r2SCAN+SOC gives orthorhombic V2BC [Amm2] a density of states within about 0.2 eV of the Fermi level of 0.487 states/eV per atom and a mean Fermi velocity of 4.078 10⁵ m/s.